* CHCHCC adsorbed on the Mo(110) surface: r²SCAN+rVV10//rev-vdW-DF2 (remark: the same calculation in rev-vdW-DF2 missed its lab check) formation energy relative to CH4(g) and H2(g) 3.47 eV
* adsorbed AlH on Al/Ir-terminated IrAl(110): optB88-vdW//rev-vdW-DF2 (remark: the same calculation in rev-vdW-DF2 missed its lab check; some starts fell apart, so it may be short-lived) formation energy relative to Al(s) and H2(g) -1.45 eV